solute Ta at the Σ11 (113) [1-10] symmetric tilt boundary of a bcc Mo bicrystal, replacing Mo, 3.04 solute atoms per nm²; r2SCAN; nearest-neighbor Ta-Mo distance (shortest): 2.68 Å; Q_Bader of solute Ta: 0.83 e; Δδn (normal expansion, relative to clean GB): 0.02 Å